Simulation summary

formula & symmetry & system & theory & remark & result \\
\hline
CoGeS & P2$_1$/c, No. 14 & - & r2SCAN & - & nearest-neighbour Co–S distance 2.18 Å; nearest-neighbour Co–Ge distance 2.39 Å \\
Lu$_2$Ge$_2$O$_7$ & P4$_1$2$_1$2, No. 92 & - & r2SCAN & - & isochoric specific heat capacity (298 K) 0.337 J/(g K) \\
Zn2Fe3CrO8 & R-3m & - & r2SCAN+U and HSE06 & - & largest ω$_{LO}$ among the polar modes 661 1/cm \\
B2CS & I-42d & - & r2SCAN & - & energy above the convex hull 75 meV per atom; atomization energy per atom 5.96 eV atom⁻¹; ρ 3.09 g/cm3 \\
AgInS$_2$ & Pna2$_1$, No. 33 & - & r2SCAN + SOC & The undoped crystal's own electrons and holes change the coefficient by 10 μV/K or more up to 10¹⁸ per cm³ at 900 K, and the second set's often at heavier doping and lower temperature too. Those values hang on the gap, and on giving electrons and holes the same relaxation time. r2SCAN usually makes a gap too narrow. HSE06 gives these bands a gap of 1.61 eV & Seebeck coefficient S of the undoped material at 600 K -661 μV K⁻¹; Seebeck coefficient S of the undoped material at 900 K -451 μV K⁻¹ \\
SrSe2 & I4/mcm & electrons & r2SCAN + SOC & The undoped crystal's own electrons and holes change the coefficient by 10 μV/K or more up to 10¹⁸ per cm³ at 900 K, and the second set's often at heavier doping and lower temperature too. Those values hang on the gap, and on giving electrons and holes the same relaxation time. r2SCAN usually makes a gap too narrow. HSE06 gives these bands a gap of 1.47 eV & absolute Seebeck coefficient S(T = 600 K) at doping level N = 1e+18 cm⁻³ -693 μV K⁻¹; absolute Seebeck coefficient S(T = 600 K) at doping level N = 1e+19 cm⁻³ -495 μV K⁻¹; absolute Seebeck coefficient S(T = 600 K) at doping level N = 1e+20 cm⁻³ -302 μV K⁻¹; absolute Seebeck coefficient S(T = 600 K) at doping level N = 1e+21 cm⁻³ -140 μV K⁻¹ \\
Ca$_2$AlRuO$_6$ & C2/m, No. 12 & - & r2SCAN and HSE06 & - & largest ω$_{LO}$ among the polar modes 820 1/cm \\
Ca2PN3 & Cmce & at 300 K & r2SCAN & - & lattice thermal conductivity κ$_L$ of an individual 100 nm crystallite along the a axis 6.7 W m⁻¹ K⁻¹; intragranular κ$_{lat}$ along the b axis (grain size 100 nm) 4.2 W m⁻¹ K⁻¹; lattice contribution to the thermal conductivity along c within one grain of size 100 nm 4.9 W m⁻¹ K⁻¹ \\
TbS2 & P21/c & at 600 K & r2SCAN & - & lattice thermal conductivity κ$_L$ of an individual 100 nm crystallite along the a axis 1.1 W m⁻¹ K⁻¹; intragranular κ$_{lat}$ along the b axis (grain size 100 nm) 1.3 W m⁻¹ K⁻¹; lattice contribution to the thermal conductivity along c within one grain of size 100 nm 1.3 W m⁻¹ K⁻¹ \\
Ba$_2$InAlTe$_5$ & Cmc2$_1$, No. 36 & evaluated at temperature T = 300 K & r2SCAN+rVV10 & - & median group velocity v$_g$ of the heat carriers in the direction of maximum thermal conductivity 1.1 km/s; median lifetime of heat-carrying phonons along the direction of highest thermal conductivity 4.0 ps \\
ZnGaSnSb$_3$ & Imm2, No. 44 & evaluated at temperature T = 300 K & r2SCAN+rVV10 & - & ω at 50% κ$_{ph}$ accumulation (100 nm grains) 50 1/cm; ω at 90% κ$_{ph}$ accumulation (100 nm grains) 102 1/cm \\
Sr$_3$GaP$_3$ & Cmce, No. 64 & - & r2SCAN+rVV10 & - & lattice vibrational free energy at 50 K 31 meV per atom; lattice vibrational free energy at 100 K 27 meV per atom; lattice vibrational free energy at 200 K 7 meV per atom; lattice vibrational free energy at 298 K -23 meV per atom; lattice vibrational free energy at 600 K -158 meV per atom; lattice vibrational free energy at 1000 K -397 meV per atom \\
MgAl2Se4 & R-3m & holes & HSE06 + SOC & - & maximum power factor divided by relaxation time at 300 K 3.6 ×10¹⁰ W/(m K² s); maximum power factor divided by relaxation time at 600 K 14 ×10¹⁰ W/(m K² s); maximum power factor divided by relaxation time at 900 K 28 ×10¹⁰ W/(m K² s) \\
KCuC$_2$ & P4$_2$/mmc, No. 131 & - & r2SCAN & - & static relative permittivity 6 \\
BaAl$_4$Se$_7$ & Pc, No. 7 & - & r2SCAN and r2SCAN+rVV10 & - & static relative permittivity 12 \\
Ba$_6$ZrO$_8$ & Fm$\bar{3}$m, No. 225 & mobile holes (h⁺) & HSE06 + SOC & - & absolute Seebeck coefficient S(T = 300 K) at doping level N = 1e+18 cm⁻³ 637 μV K⁻¹; absolute Seebeck coefficient S(T = 300 K) at doping level N = 1e+19 cm⁻³ 443 μV K⁻¹; absolute Seebeck coefficient S(T = 300 K) at doping level N = 1e+20 cm⁻³ 270 μV K⁻¹; absolute Seebeck coefficient S(T = 300 K) at doping level N = 1e+21 cm⁻³ 133 μV K⁻¹ \\
CaPt(BO$_3$)$_2$ & R$\bar{3}$, No. 148 & - & r2SCAN & - & r.m.s. amplitude of thermal vibration of Ca along the c-axis at T = 298 K 0.073 Å; √⟨u_⊥c²⟩ of Ca at 298 K 0.080 Å; r.m.s. amplitude of thermal vibration of Pt along the c-axis at T = 298 K 0.062 Å; √⟨u_⊥c²⟩ of Pt at 298 K 0.049 Å; r.m.s. amplitude of thermal vibration of B along the c-axis at T = 298 K 0.078 Å; √⟨u_⊥c²⟩ of B at 298 K 0.065 Å \\
CaSbAsO$_6$ & P$\bar{3}$1c, No. 163 & - & r2SCAN & - & root-mean-square displacement of Ca along one axis at 0 K 0.048 Å; root-mean-square displacement of Sb along one axis at 0 K 0.030 Å; root-mean-square displacement of As along one axis at 0 K 0.033 Å; root-mean-square displacement of O along one axis at 0 K 0.053 Å \\
CuSn(PO$_4$)$_2$ & P2$_1$/m, No. 11 & - & r2SCAN and HSE06 & - & position of the strongest infrared absorption band 1079 1/cm; absolute infrared intensity of the most intense band 1864 km/mol; sum of infrared (IR) band intensities 8836 km/mol; largest ω$_{LO}$ among the polar modes 1253 1/cm \\
CH$_3$CsN$_2$O & P2$_1$2$_1$2$_1$, No. 19 & mobile holes (h⁺) & HSE06 + SOC & The holes are so heavy that they may hop rather than move in bands, which the calculation assumes & absolute Seebeck coefficient S(T = 900 K) at doping level N = 1e+18 cm⁻³ 820 μV K⁻¹; absolute Seebeck coefficient S(T = 900 K) at doping level N = 1e+19 cm⁻³ 622 μV K⁻¹; absolute Seebeck coefficient S(T = 900 K) at doping level N = 1e+20 cm⁻³ 423 μV K⁻¹; absolute Seebeck coefficient S(T = 900 K) at doping level N = 1e+21 cm⁻³ 224 μV K⁻¹ \\
Si & - & evaluated at temperature T = 300 K & r2SCAN & - & phonon frequency at which cumulative κ$_{lat}$ reaches 50% of the total 98 1/cm; phonon frequency at which cumulative κ$_{lat}$ reaches 90% of the total 223 1/cm \\
gamma-PdCl$_2$ & - & evaluated at temperature T = 300 K & r2SCAN+rVV10 & - & lattice contribution to the thermal conductivity parallel to a 2.1 W m⁻¹ K⁻¹; lattice thermal conductivity along the b axis 3.9 W m⁻¹ K⁻¹; c-axis phonon thermal conductivity k$_{ph}$ 9.6 W m⁻¹ K⁻¹ \\
WO$_2$Cl$_2$ & Pmc2$_1$, No. 26 & mobile holes (h⁺) & r2SCAN + SOC & - & absolute Seebeck coefficient S(T = 600 K) at doping level N = 1e+18 cm⁻³ 830 μV K⁻¹; absolute Seebeck coefficient S(T = 600 K) at doping level N = 1e+19 cm⁻³ 632 μV K⁻¹; absolute Seebeck coefficient S(T = 600 K) at doping level N = 1e+20 cm⁻³ 434 μV K⁻¹; absolute Seebeck coefficient S(T = 600 K) at doping level N = 1e+21 cm⁻³ 240 μV K⁻¹ \\
CaUO$_4$ & R$\bar{3}$m, No. 166 & - & r2SCAN & - & ω$_{max}$ 757 1/cm; ω$_{LO}$,max at Γ 757 1/cm; ⟨ω$_{ph}$⟩ 339 1/cm; Debye temperature from the mean lattice vibrational frequency 650 K; widest gap in the phonon density of states 0 1/cm; zero-point vibrational energy (ZPVE) 63.0 meV per atom \\